Task: estimate the r²SCAN+U result for double perovskite La2NiO6Pt.
Answer: energy offset ΔE to the next same-spin valence band 0.00 eV

Q: What does DFT (r2SCAN) give for trigonal As2LaO8Sc in P-3m1, trigonal?
A: The B/G ratio is 2.69, the longitudinal wave speed cL is 6.06 km/s, the transverse elastic wave velocity vt is 3.02 km/s, the average sound speed v_avg is 3.39 km/s, the characteristic Debye temperature Θ is 412 K and the κ_min is 1.1 W m⁻¹ K⁻¹.

Q: What does r²SCAN+U give for trigonal Br6CsLiPu in P-31c, trigonal?
A: The modulus of the lithium nuclear quadrupole coupling e²Qq/h is 0.0092 MHz, the highest Li NQR frequency is 0.0046 MHz, the electric field gradient Vzz at Br is 11.6 ×10²¹ V/m², the electric field gradient asymmetry η at the bromine nucleus is 0.60, the modulus of the bromine nuclear quadrupole coupling e²Qq/h is 86.5 MHz and the highest Br NQR frequency is 45.7 MHz.

Task: estimate the hybrid DFT (HSE06) result for tetragonal CaO4Ti2 in I4_1/a, tetragonal.
Answer: theoretical minimum direct band gap 2.34 eV

Task: estimate the DFT (r2SCAN) result for orthorhombic HfSiZr in Ima2, orthorhombic.
Answer: orbital-resolved DOS at EF for Hf 5d (eV⁻¹ per Hf atom) 0.50, orbital-resolved DOS at EF for Zr 4d (eV⁻¹ per Zr atom) 0.53 and orbital-resolved DOS at EF for Si 3p (eV⁻¹ per Si atom) 0.089

Q: What does DFT (r2SCAN) give for orthorhombic Cu3La2Rh in Pmm2, orthorhombic?
A: The 3d orbital population per Cu atom (occupied states) is 9.7 and the band center ε_3d − EF of occupied Cu states is -3.16 eV.

Q: What does DFT (r2SCAN) give for trigonal BiO8P2Sc in P-3m1, trigonal?
A: The elastic constant C11 is 212 GPa, the elastic constant C12 is 115 GPa, the elastic constant C13 is 75.4 GPa, the elastic constant C33 is 181 GPa, the elastic constant C44 is 56.5 GPa and the elastic constant C14 is 31.5 GPa.

Task: estimate the DFT (r2SCAN) result for hexagonal BaIn6O12Sr2 in P-6, hexagonal.
Answer: B/G ratio 2.21, longitudinal wave speed cL 5.75 km/s, transverse elastic wave velocity vt 3.06 km/s, average sound speed v_avg 3.41 km/s, characteristic Debye temperature Θ 425 K and κ_min 1.2 W m⁻¹ K⁻¹